At the r2SCAN+rVV10 level, Zr_Ti at the 180° (100) domain wall in tetragonal PbTiO3 (with a and b clamped to SrTiO3, charge 0, defect at (0.5, 0.5, 0.5) of the non-polar parent's cell, one defect per 65 Å² of wall) shows a shortest bond length of Zr at its most favourable position at the domain wall of 2.03 Å, a Zr Bader charge at the energetically favored wall site of 2.65 e, a shortest Zr bond length in the preferred domain of 1.96 Å and a Bader charge on Zr in the energetically favored domain of 2.63 e.